DFT results

CoPd2Sn4 (space group R-3m) by r2SCAN => orbital-resolved DOS at EF for Co 3d (eV⁻¹ per Co atom) 1.11, orbital-resolved DOS at EF for Pd 4d (eV⁻¹ per Pd atom) 0.20, orbital-resolved DOS at EF for Sn 5s (eV⁻¹ per Sn atom) 0.057, orbital-resolved DOS at EF for Sn 5p (eV⁻¹ per Sn atom) 0.27